Computed values

r²SCAN predicts that Al-site Hf next to Al-site Hf in rhombohedral perovskite lanthanum aluminum oxide has a lowest energy found relative to the nearest pair (charge +2, 5.36 Å apart) of -0.12 eV and a lowest energy found relative to the nearest pair (charge +2, 5.37 Å apart) of -0.11 eV.
r²SCAN gives O-site F next to O-site F in zircon-type ZrSiO<sub>4</sub> a lowest energy found relative to the nearest pair (charge +2, 4.93 Å apart) of -0.03 eV.
r²SCAN predicts that Zr-site Ca next to O-site N in monoclinic zirconium oxide in No. 14 has a lowest energy found relative to the nearest pair (charge -3, 3.88 Å apart) of -0.34 eV, a lowest energy found relative to the nearest pair (charge -3, 4.05 Å apart) of -0.32 eV, a lowest energy found relative to the nearest pair (charge -3, 4.27 Å apart) of -0.33 eV, a lowest energy found relative to the nearest pair (charge -3, 4.4 Å apart) of -0.37 eV, a lowest energy found relative to the nearest pair (charge -3, 4.47 Å apart) of -0.32 eV and a lowest energy found relative to the nearest pair (charge -3, 4.52 Å apart) of -0.20 eV.